## Ta5W in C2/m, vacancy: Ta1
r2SCAN, with the LDA for the positron, unrelaxed results
positron lifetime with Ta1 missing: 206 ps